{"formula": "ordered Hf₀.₅Zr₀.₅O₂", "sg": "Pc", "case": "nearest-neighbor Al_Zr–C_O pair, polar orthorhombic phase, Hf and Zr in alternate (001) planes, charge 0, spin 1/2, on the O site with 1 Hf and 2 Zr at a mean 2.11 Å, about C1 symmetry, nucleus: Zr with 7 O at 2.11 to 2.29 Å, 3.09 Å from the atom with the most spin", "xc": "DD-PBE0 on HSE06 geometries", "remark": "the isotropic part lacks core polarization", "⁹¹Zr anisotropic hyperfine coupling constant b (A∥ = a + 2b) [MHz]": -1.25}
{"formula": "m-ZrO₂", "case": "nearest-neighbor Al_Zr–Y_Zr pair, charge -1, spin 1/2, about C1 symmetry, nucleus: Zr with 7 O at 2.03 to 2.33 Å, 3.72 Å from the atom with the most spin", "xc": "r2SCAN on HSE06 geometries", "remark": "this charge is never the stable one; the isotropic part lacks core polarization; in a test radical the isotropic part was over 25% off the all-electron value", "⁹¹Zr anisotropic hyperfine coupling constant b (A∥ = a + 2b) [MHz]": -1.23}